At the r2SCAN+U level, Cs12Fe2Mo3O18 (Cm) shows a calculated band gap of 1.93 eV.

According to r2SCAN+rVV10, Al$_4$Cu$_2$Te$_7$ (C2, no. 5) has a magnetic moment of 0.00 μB per atom.

At the DFT-r2SCAN level, Bi$_7$Au$_2$U (C2/m, no. 12) shows a calculated band gap of 0.00 eV.

According to DFT-r2SCAN, TaLiF$_6$ (R-3, no. 148) has a magnetic moment of 0.00 μB per atom.

According to DFT-r2SCAN, Nb$_2$Hf$_2$Mg$_3$S$_8$ (Cm, no. 8) has a density of 5.48 g/cm³, an energy above competing phases of 52 meV/atom and a cohesive energy of 5.14 eV/atom.

At the r2SCAN+rVV10 level, ordered AuBr$_{0.5}$Cl$_{0.5}$ (I4$_1$md, no. 109) shows a magnetic moment of 0.00 μB per atom.

According to r2SCAN+rVV10, SbAsTe2I2 (C2/m) has a magnetic moment of 0.00 μB per atom.

According to G0W0 with the Wannier-Mott model (from r2SCAN), CsNa2Pb2Cl7 (P4/mmm) (remark: with the binding by the Wannier-Mott model) has a calculated optical gap by G0W0 and the Bethe-Salpeter equation of 3.82 eV.

In the lab, GaPO4 (trigonal, P3121) shows a density of 3.567 g/cm³. At the DFT-r2SCAN level, CrVO4-type GaPO$_4$ (Cmcm, no. 63) shows a density of 4.43 g/cm³, an energy above competing phases of 29 meV/atom and a cohesive energy of 5.21 eV/atom.

At the r2SCAN+U level, LiNi2ScO4 (Cmmm) shows a largest altermagnetic splitting of 0.31 eV, a mean altermagnetic splitting of 0.042 eV and a lead of the best altermagnetic order over the best other of 0.7 meV per magnetic atom.

At the DFT-r2SCAN level, NaFe2O3 (P-1) shows a density of 4.91 g/cm³, an energy above competing phases of 61 meV/atom and a cohesive energy of 4.77 eV/atom.

At the DFT-r2SCAN level, Cs2CaGeBr6 (Fm-3m) shows a volume of 36.0 Å³ per atom.

At the DFT-PBE level, Y$_4$AsP$_2$ (C2/c, no. 15) shows a volume of 25.8 Å³ per atom.

According to HSEsol, BiSbBr2 (C2/m) has a magnetic moment of 0.00 μB per atom.

According to DFT-PBE, MoVFeO$_7$ (Cc, no. 9) has a formation energy of -1.86 eV per atom.

At the DFT-PBE level, Nb2OsB2 (P4/mbm) shows a volume of 12.1 Å³ per atom.